DFT results

Compound & Space group & Case & Method & Result & measured \\
\hline
cubic PtIn$_4$ & No. 221 & at the lattice parameters of CoIn$_4$ & HSE06 hybrid DFT & density of states within about 0.2 eV of the Fermi level 0.373 states/eV per atom & - \\
tetragonal MnGaGe & No. 129 & -3.6% biaxial strain parallel to (100) & r²SCAN+rVV10 & net moment 0.79 μB/atom & unstrained MnGaGe (Cu2Sb type, P4/nmm): saturation moment per atom = 0.553 μB \\